[MGGAC] CaMgAu2 (R-3m), (11-20) surface, 9.3 Å film: electronic DOS in a window of about ±0.2 eV centered on the Fermi energy = 0.426 states/eV per atom